Calculated properties

At the DLPNO-CCSD(T)/CBS//B3LYP-D4 plus ωB97M-V/SMD solvation level, Zr–N bond scission by HF(aq) in the Zr(OH)₃-NH₂ cluster model of an oxidized Zr nitride surface (3 extra explicit H2O, [etchant] = 1 M, incoming ligand coordinates to the metal first) (remark: this method missed its lab check; includes the metal's uptake of water; the metal may hold too few waters) shows a Gibbs free energy of association of the separated reactants into the reactant complex at 25 °C of -87.8 kJ mol⁻¹, a Gibbs free energy of the first transition state (Zr-F bond formation) relative to the separated reactants at 25 °C of -48.2 kJ mol⁻¹, an intermediate free energy referenced to the free reactants (bond not yet broken, entering group other than water bonded to the metal, 25 °C) of -127.3 kJ mol⁻¹, a ΔG(isolated reactants → transition state 2) for cleavage of the Zr–N bond at 25 °C of -75.1 kJ mol⁻¹ and a relative Gibbs energy of the post-reaction complex (25 °C, separated reactants as zero) of -114.1 kJ mol⁻¹.
At the DLPNO-CCSD(T)/CBS//B3LYP-D4 plus ωB97M-V/SMD solvation level, the SiF₃-NHSiH₃ + 2 HF reaction in water (Si–N cleavage, silicon nitride cluster model) (3 extra explicit H2O, [preassociated etchant] = 1 M, associative mechanism) (remark: this method missed its lab check) shows a Gibbs free energy of association of the separated reactants into the reactant complex at 25 °C of 33.7 kJ mol⁻¹, a free energy of TS1 (Si–F formation with H transfer) relative to the isolated reactants at 25 °C of 38.9 kJ mol⁻¹, a free energy of intermediate 1 (adduct) at 25 °C with respect to the separated reactants of 16.2 kJ mol⁻¹, a Gibbs energy ΔG of the 2nd intermediate (addition complex) relative to the infinitely separated reactants at 25 °C of -19.4 kJ mol⁻¹, a G(TS3) − ΣG(isolated reactants) for Si–F bond making with H transfer at 25 °C of -7.2 kJ mol⁻¹ and a ΔG(INT3, adduct) vs. separated reactants at 25 °C of -60.1 kJ mol⁻¹.